Simulation summary

Compound, Space group, System, Theory, Remark, Result
bare (110) face of InP, -, "In atom (in C2H6In; bonded to 2 C, and to P and In of the surface) of reacted InMe3 (split into C2H6In (on In and P) and CH3 (on P)), surface coverage 0.68 nm⁻²", PBEsol ΔSCF on r²SCAN+rVV10 geometries, "its lab check passed, but had no case like this; its calibration, in a metal, may not carry over; other products may be lower", "In 3d5/2 binding energy (referenced to the vacuum level of the adsorbate-free surface, calibrated to one measured line) 448.48 eV"
hydroxylated m-HfO2(-111) (2.3 terminal + 2.3 bridging OH nm⁻²) after 3.1 nm⁻² OH → Cl exchanges, -, "one impact of a neutral 25 eV Ar atom, 0 K slab, normal-incidence trajectory whose line lies 0.33 Å from Hf 1.4 Å under the top and 1.66 Å from O 0.9 Å under the top", r²SCAN molecular dynamics, "one trajectory, not a mean", "end-of-run kinetic energy of the non-escaping atoms at t = 262 fs 5.80 eV; final ΔE_pot (t = 262 fs) 5.60 eV; E_diss (damping into the surrounding solid, end of the 262 fs run) 2.41 eV"
4H-carborundum, -, "aluminum-chlorine pair (Al_{Si}–Cl_{C}), 4H, charge +2, sites Si[4 C, 1.88–1.89 Å] and C[4 Si, 1.89 Å]", r²SCAN, such values missed their lab check, "ΔE_B(Si 2p) w.r.t. perfect bulk (initial-state approx., 1 atom, 4.4 Å from defect center) 1.11 eV"
platinum monosilicide (PtSi), "Pnma, No. 62", "MnP prototype, b < a < c setting, [001] tensile loading, other stresses relaxed to zero", RPBE, "not checked against measurements; in r2SCAN the structure is unstable, or nearly so, even before it's strained; earlier instabilities weren't tested", engineering tensile strain at peak stress 13.8 %
wurtzite AlN, P63mc, "P on Al's site, net spin 0 μB at charge +2 and 1 μB at charge +1", HSE06, one charge is never the lowest (negative U); such values missed their lab check, "lattice relaxation energy in charge state +2, starting from the relaxed structure of charge state +1 1.93 eV; S (q = +2, from the q = +1 geometry) 29; effective phonon energy at charge +2, +2/+1 configuration coordinate 64 meV; effective phonon energy at charge +1, +2/+1 configuration coordinate 58 meV; luminescence band width at 0 K for capture of a hole by the defect with charge +1 0.85 eV"
α-cristobalite SiO2(101) with 4.9 single silanols per nm², -, "C atom (in a molecule with no bond to the surface; bonded to 3 H and C; one of 3 alike) of intact adsorbed tBuCOOH, coverage 0.61 per nm²", r²SCAN ΔSCF on r²SCAN+rVV10 geometries, not checked against measurements, "core-level C 1s binding-energy shift (relative to C bonded to 3 H and C in gaseous tBuCOOH, a mean over 3 such atoms) -0.03 eV; initial-state part of the C 1s shift (relative to C bonded to 3 H and C in gaseous tBuCOOH, a mean over 3 such atoms) 0.46 eV; final-state (screening) part of the C 1s shift (relative to C bonded to 3 H and C in gaseous tBuCOOH, a mean over 3 such atoms) -0.49 eV"
elementary step Ru(PF3)5* → Ru(PF3)4* + PF3* on Ru(0001) in the presence of 1.9 preadsorbed PF3 per nm², -, periodic surface cell of 1.59 square nanometres, RPBE//rev-vdW-DF2, the saddle is mainly another motion than the bond's breaking; the clean surface's value is doubtful; further bonds break past the saddle, "transition-state energy relative to that on the clean surface, both referenced to the gas phase 0.03 eV"
surface reaction SiHCl3* → SiCl3* + H* on silicon-terminated tetragonal WSi2(112) precovered with 4.8 CH3/nm², -, periodic surface cell of 1.24 square nanometres, harmonic transition-state theory on optB88-vdW//rev-vdW-DF2, "the same calculation in rev-vdW-DF2 missed its lab check on clean surfaces' barriers; the layer rearranges into a higher form than its reference, and a lower one may exist; may be too fast, as any rise to the separated fragments isn't counted", "log₁₀ of the forward rate constant k_f (s⁻¹) at 200 °C -3.3; log₁₀ of the forward rate constant k_f (s⁻¹) at 300 °C -0.6; log₁₀ of the forward rate constant k_f (s⁻¹) at 400 °C 1.3; log10 of the probability of reaction per impinging gas molecule at 300 °C, provided the layer does not block it -13.6"
YAl, Cmcm, "randomly placed Al vacancies, 6.2 per 100 lattice sites, or 12% of the Al sites, atoms at rest, averaged over directions", PBEsol + Kubo-Greenwood, "even the perfect host changes shape in PBEsol, so it may not keep this structure; many defects may have changed form on relaxing; a cell changed shape, which a film might not allow; not fully relaxed", residual electrical resistivity 129 μΩ·cm; residual resistivity per unit defect concentration 21 μΩ cm per % of sites
orthorhombic Hf0.5Zr0.5O2 between W(001) electrodes, -, O atom (bonded to 2 Zr at 2.02 to 2.15 Å and 1 Hf at 2.29 Å; 2.1 Å from the defect's centre; 4.0 Å into the orthorhombic Hf0.5Zr0.5O2 from the electrode's outer plane that the polarization points towards) at an O vacancy (2.0 Å into the orthorhombic Hf0.5Zr0.5O2 from the electrode's outer plane that the polarization points towards) in a stack, PBEsol ΔSCF on r²SCAN geometries, atoms' shifts narrowly missed their lab check; one small model of the interface; the shift's zero is unsure by a few tenths of an eV, ΔE_B(O 1s) relative to the mean defect-free o-Hf0.5Zr0.5O2 line at 3–5.5 Å from the metal -0.42 eV; initial-state part of the O 1s shift (relative to the mean line 3 to 5.5 Å from the metal in the orthorhombic Hf0.5Zr0.5O2 without the defect) -0.18 eV; final-state (screening) part of the O 1s shift (relative to the mean line 3 to 5.5 Å from the metal in the orthorhombic Hf0.5Zr0.5O2 without the defect) -0.24 eV
"rutile GeO2:Sb (P42/mnm) with Sb_Ge on 6.25% of Ge sites, 2.2×10²¹ cm⁻³", -, "periodic neutral impurities, r2SCAN lattice of the undoped host, spin-orbit coupling neglected", r²SCAN, the same calculation in HSE06 missed its lab check, Fermi energy referenced to the VBM 3.887 eV; blue shift of the absorption edge 1.735 eV; electron optical effective mass 0.564 mₑ; unscreened plasma frequency 2.34 eV
clean (10-10)-oriented GaN surface, -, "reaction Ga(CH3)3(g) → Ga(CH3)2* + CH3* (dissociative adsorption; Ga(CH3)2 goes to the N atom and CH3 to the In atom) at two bonded surface atoms (bare In and bare N), 1.32 nm² simulation cell", ωB97M-V//r²SCAN+rVV10, not checked against measurements, binding energy before reaction (negative if bound) -2.03 eV; E_rxn (product vs. separated reactants) -3.00 eV
diamond-cubic germanium, "Fd-3m, No. 227", "boron-vacancy complex (B_{Ge}–V_{Ge}), net spin moment: 1 μB for charge -2, 0 μB for charge -3", r²SCAN, "the pair isn't bound at some charges; less sure for a partly filled level; depends on the cell's size; one charge would lose its carrier to a band; such barriers missed their lab check, and real ones can be far lower", "classical barrier for electron capture at charge state -2 (configuration-coordinate diagram) 0.05 eV; E_b (Marcus), electron capture, q = -2 0.05 eV; Marcus hole-capture barrier, q = -3 1.23 eV"
yttrium and hydrogen co-doped monoclinic ZrO2 (P21/c) with cation-site and anion-site dopant fractions of 6.25% and 3.12% respectively, -, "zero stress, one Zr30Y2O62H2 special quasirandom structure (SQS)", LDA, not checked against measurements, E − E_Pca2_1 -32.5 meV per formula unit
bixbyite yttrium(III) oxide, -, "germanium-oxygen pair (Ge_{Y}–O_{i}), charge +2, spin 1/2, on the Y site with 6 O at a mean 2.28 Å, about C1 symmetry, nucleus: O with 3 Y at 2.26 to 2.35 Å and 1 O at 2.58 Å, with the most spin", HSE06, -, p-orbital spin population in the atom's PAW sphere 0.665 electrons
3R-molybdenum(IV) sulfide, -, "interstitial cobalt (Co_{i}), μ_i = μ_i(pure element) for every species", HSE06, a lower state may be missing; a hybrid suits this metal reservoir poorly; not checked against measurements, "formation energy (charge +2, Fermi level at VBM) -0.18 eV"